Q: What does DD-PBE0 on HSE06 geometries give for W on Hf's site next to interstitial H in HfZrO4 (Pc) (polar orthorhombic phase, Hf and Zr in alternate (001) planes, charge -2, spin 1/2, about C1 symmetry, nucleus: Zr with 7 O at 2.05 to 2.22 Å, 3.44 Å from the atom with the most spin)?
A: The net spin within the atom's Voronoi cell is 0.004 electrons.

Q: What does LDA give for a (001) superlattice of perovskite BaTiO3 and CaTiO3 (1 and 1 cation planes in turn, stress-free, space group Aem2, pseudocubic axes a ≤ b, single domain at 0 K and fixed strain) (remark: the same calculation in r2SCAN+rVV10 missed its lab check; the cell is polar, so this may be a frozen ferroelectric's response)?
A: The out-of-plane dielectric constant between fields of ±1 MV/cm is 141, the P(1 MV/cm) − P(0) normal to the layers is 12.37 μC/cm2 and the capacitive energy density with an electric field of 1 MV/cm across the layers is 5.49 J/cm³.

Q: What does DD-PBE0 on HSE06 geometries give for the $\mathrm{Sc_{Hf}}$–$\mathrm{Zr_{Hf}}$ center in monoclinic HfO$_2$ (P2$_1$/c) (charge 0, spin 1/2, about C1 symmetry, nucleus: Hf with 7 O at 2.03 to 2.21 Å, 2.14 Å from the atom with the most spin)?
A: The net spin within the atom's Voronoi cell is -0.013 electrons.

Q: What does DD-PBE0 on HSE06 geometries give for the $\mathrm{Zr_{Al}}$–$\mathrm{Va_{N}}$ center in AlN (charge 0, spin 1, about Cs symmetry, nucleus: N with 4 Al at 1.87 to 1.91 Å, 3.56 Å from the atom with the most spin, mean of 2 alike) (remark: the sign means little, as η is near 1)?
A: The ¹⁴N nuclear quadrupole coupling constant is -0.15 MHz.